Within rVV10, C4H8N3O4P in #1 (at 4.5 GPa) (remark: doubtful) is found to have a mean electron mass of 1.98 electron masses.

Within DFT (LDA), ordered Ga0.25Al0.75N in #215 is found to have a mean electron mass of 0.43 electron masses.

HgNa2GeS4 in #121 was studied in DFT-PBEsol (remark: without LO-TO splitting), where its top optical phonon equals 390 cm⁻¹.

Within PET-OMat-S (machine-learned potential), InTi4N2S in #187 (+1.2% biaxial strain in the (11-20) plane) is found to have an energy relative to the unstrained cell of 3.422 meV/atom and a mean in-plane stress, positive in tension of 3.332 GPa.

Within DFT-PBEsol, silver aluminium sulfide in #33 is found to have a mean electron mass of 0.21 electron masses.

RuBC in #11 was studied in optB86b-vdW, where its computed band gap equals 0.0 eV.

Within hybrid DFT (HSE06), the rubidium osmium sulfide Rb3OsS4 in #139 (remark: doubtful) is found to have a computed band gap of 0.3 eV.

Within DFT (r2SCAN), Ag2InF5 in Cmcm is found to have a volume of 17 Å³ per atom.

Within r²SCAN+SOC, NiAs-type NbS in P63/mmc is found to have a density of states within about 0.2 eV of the Fermi level of 0.658 states/eV per atom and a mean Fermi velocity of 5.336 10⁵ m/s.

Within AM05, KFeSe2 in C2/c (-1.5% biaxial strain in the (001) plane) is found to have a net moment of 0.0 μB per atom.

Within PET-OMAD-S (machine-learned potential), the barium magnesium copper arsenide Ba3Mg2Cu2As4 in #164 (+2% uniaxial strain along [11-20]) is found to have an energy relative to the unstrained cell of 2.498 meV/atom and a uniaxial stress, positive in tension of 1.581 GPa.

ordered Hf0.25Zr0.75Sb0.5As0.5 in #156 was studied in HSEsol, where its computed band gap equals 0.0 eV.

Rb2PbTe2 in Ibam (+0.75% biaxial strain in the (001) plane) was studied in hybrid DFT (HSE06), where its computed band gap equals 1.9 eV.

Within HISS, Fe6AlSnC2 in Fm-3m is found to have a computed band gap of 0.0 eV.

Within DFT (r2SCAN), K2HgSiTe4 in I-42m (-0.75% uniaxial strain along [001]) is found to have a mean electron mass of 0.33 electron masses.

Hf4Co3Au in Pm (on the lattice of Hf4Pt3Au) was studied in DFT (r2SCAN), where its computed band gap equals 0.0 eV.